Task: estimate the HSE06 result for TiRuRh2 in P4/mmm.
Answer: lowest optical phonon at the zone centre (negative if imaginary) 149.9 cm⁻¹

Task: estimate the PBEsol result for Li2Be2PSb in P4mm (same cell size and shape as Li2Be2PAs).
Answer: lowest optical phonon at the zone centre (negative if imaginary) 104.3 cm⁻¹

Task: estimate the PET-MAD-S 1.6 (machine-learned potential) result for HfTi2Ga in Pmmm.
Answer: lowest optical phonon at the zone centre (negative if imaginary) 121.1 cm⁻¹

Q: What does PET-OMat-S (machine-learned potential) give for Hf6CuAg5 in Cmm2?
A: The lowest optical phonon at the zone centre (negative if imaginary) is 55.66 cm⁻¹.

Task: estimate the MACE-MPA-0 (machine-learned potential) result for Rh4AgLi in Pmmm (strained +3.6% in shear between [010] and [001]).
Answer: lowest optical phonon at the zone centre (negative if imaginary) 64.00 cm⁻¹

Task: estimate the PBEsol result for Fe2C in I4/mcm (on the lattice of Fe2B).
Answer: lowest optical phonon at the zone centre (negative if imaginary) -232.2 cm⁻¹

Q: What does PET-MAD-S 1.6 (machine-learned potential) give for MgCdSi2P4 in I-4 (+1.2% biaxial strain in the (001) plane)?
A: The lowest optical phonon at the zone centre (negative if imaginary) is 93.39 cm⁻¹.

Task: estimate the r2SCAN result for hexagonal molybdenum phosphide (strained +2.25% in shear between [11-20] and [1-100]).
Answer: lowest optical phonon at the zone centre (negative if imaginary) 397.0 cm⁻¹, electron-phonon coupling constant λ 0.283 and electrons' mean free path at 300 K 10.53 nm

Q: What does r2SCAN+D3(BJ) give for SiP in P-3m1 (+1% biaxial strain in the (0001) plane)?
A: The lowest optical phonon at the zone centre (negative if imaginary) is 115.4 cm⁻¹, the mean lattice thermal conductivity at 300 K is 75.24 W/(m K), the lattice thermal conductivity across the c axis at 300 K is 110.2 W/(m K), the lattice thermal conductivity along the c axis at 300 K is 5.264 W/(m K) and the mean lattice thermal conductivity at 300 K with a single isotope of each element is 77.05 W/(m K).

Task: estimate the rigid-ion Morse (force field) result for cubic CaSiO3 perovskite in Pm-3m (+3% biaxial strain in the (110) plane).
Answer: lowest optical phonon at the zone centre (negative if imaginary) 160.7 cm⁻¹

Task: estimate the r2SCAN result for HfVGe4 in C2/m.
Answer: lowest optical phonon at the zone centre (negative if imaginary) 104.7 cm⁻¹

Task: estimate the HSE06 result for SrCa2LaNi in P4/mmm (biaxially strained by -0.75% in the (100) plane).
Answer: lowest optical phonon at the zone centre (negative if imaginary) 56.15 cm⁻¹

Q: What does SevenNet-l3i5 (machine-learned potential) give for TiPd7 in Fm-3m?
A: The lowest optical phonon at the zone centre (negative if imaginary) is -91.34 cm⁻¹.

Q: What does PBEsol give for Cd3SnSe4 in I-42m (+2% strain along the [100] axis, no transverse cell relaxation)?
A: The lowest optical phonon at the zone centre (negative if imaginary) is 37.04 cm⁻¹.

Q: What does PBEsol give for Ta3AlC2 in P63/mmc (+1% uniaxial strain along [0001])?
A: The lowest optical phonon at the zone centre (negative if imaginary) is 48.43 cm⁻¹.

Q: What does PBEsol give for Al2PAs in P3m1 (under 0.5 GPa pressure)?
A: The lowest optical phonon at the zone centre (negative if imaginary) is 81.41 cm⁻¹, the mean lattice thermal conductivity at 300 K is 44.61 W/(m K), the lattice thermal conductivity across the c axis at 300 K is 49.14 W/(m K), the lattice thermal conductivity along the c axis at 300 K is 35.54 W/(m K) and the mean lattice thermal conductivity at 300 K with a single isotope of each element is 44.61 W/(m K).